Ga3AlP4 (P-43m), point defect Y_Ga, ordered phase of the alloy | HSE06 | only thermodynamically stable charge state: 0.00 e